compound	case	method	remark	result
In-Ga-Zn oxide (amorphous, 4:2:3 metal atomic ratio)	In atom (bonded to 6 O; 3.86 Å from the defect) at interstitial H (charge -1; as a hydroxyl; nearest metals Zn at 2.3 Å, Ga at 2.5 Å, Zn at 2.6 Å, In at 2.8 Å and Zn at 2.9 Å)	LAK on r2SCAN geometries	such values missed their lab check, which had only other elements; a learned potential made the glass; it may ionize in a larger cell; metals trap two of the electrons, and in HSE06 such forms are almost never as stable as charge +1; includes a lasting rearrangement of the glass	quadrupole coupling C_Q of ¹¹⁵In -170 MHz
In-Ga-Zn oxide (amorphous, 3:1:1 metal atomic ratio)	In atom (bonded to 5 O; 2.68 Å from the defect) at an O vacancy holding two H (charge +2; as one H on metal and a hydroxyl; the missing O was bonded to 2 In and 2 Zn; nearest metals In at 2.0 Å, Zn at 2.2 Å, In at 2.4 Å, Zn at 2.7 Å and Zn at 3.1 Å)	r2SCAN	such values missed their lab check, which had only other elements; a learned potential made the glass	quadrupole coupling C_Q of ¹¹⁵In 240 MHz; field-gradient asymmetry η 0.82
amorphous In-Ga-Zn oxide (In:Ga:Zn = 2:1:1)	In atom (bonded to 6 O; 3.50 Å from the defect) at interstitial H (charge +1; as a hydroxyl; nearest metals Zn at 2.3 Å, In at 2.6 Å, In at 2.7 Å, In at 2.9 Å and In at 2.9 Å)	LAK on r2SCAN geometries	such values missed their lab check, which had only other elements; a learned potential made the glass	quadrupole coupling C_Q of ¹¹⁵In 268 MHz
amorphous In-Ga-Zn oxide (In:Ga:Zn = 3:1:2)	In atom (bonded to 6 O at 2.04 to 2.60 Å), defect-free, quenched sample 3	HSE06 on r2SCAN geometries	such values missed their lab check, which had only other elements; a learned potential made the glass	quadrupole coupling C_Q of ¹¹⁵In 245 MHz
amorphous In-Zn oxide (In:Zn = 1:1)	In atom (bonded to 6 O at 2.11 to 2.30 Å), defect-free, quenched sample 2	r2SCAN	such values missed their lab check, which had only other elements; a learned potential made the glass	quadrupole coupling C_Q of ¹¹⁵In 173 MHz; field-gradient asymmetry η 0.49
In-Ga-Zn oxide (amorphous, 10:1:1 metal atomic ratio)	In atom (bonded to 5 O; to 4 O without the defect; 3.53 Å from the defect) at interstitial H (charge -1; as H on metal; nearest metals In at 1.8 Å, In at 1.8 Å, In at 3.2 Å, In at 3.3 Å and In at 3.5 Å)	r2SCAN	such values missed their lab check, which had only other elements; a learned potential made the glass; usually not the lowest form at this charge; includes a lasting rearrangement of the glass	quadrupole coupling C_Q of ¹¹⁵In 127 MHz; field-gradient asymmetry η 0.49
amorphous InGaZnO$_{4}$	In atom (with a share of the trapped electrons; neighbours O at 2.18, 2.19, 2.22, 2.25 and 2.48 Å; nearest metal In at 2.94 Å; 2.75 Å from the defect) at interstitial H (charge -1; as a hydroxyl; nearest metals Zn at 2.3 Å, Ga at 2.4 Å, Zn at 2.6 Å, Ga at 2.7 Å and Zn at 2.7 Å)	r2SCAN	such values missed their lab check, which had only other elements; a learned potential made the glass; the structure isn't a minimum in HSE06; it may ionize in a larger cell; metals trap two of the electrons, and in HSE06 such forms are almost never as stable as charge +1; includes a lasting rearrangement of the glass	quadrupole coupling C_Q of ¹¹⁵In 169 MHz; field-gradient asymmetry η 0.53
amorphous In-Ga-Zn oxide (In:Ga:Zn = 1:1:2)	In atom (with a share of the trapped electrons; neighbours O at 2.08, 2.26, 2.32 and 2.40 Å; nearest metal Zn at 2.64 Å; 3.47 Å from the defect) at interstitial H (charge -1; as a hydroxyl; nearest metals Zn at 2.3 Å, Zn at 2.4 Å, In at 2.5 Å, Ga at 2.6 Å and Ga at 2.8 Å)	r2SCAN	such values missed their lab check, which had only other elements; a learned potential made the glass; it may ionize in a larger cell; metals trap two of the electrons, and in HSE06 such forms are almost never as stable as charge +1	quadrupole coupling C_Q of ¹¹⁵In -407 MHz; field-gradient asymmetry η 0.51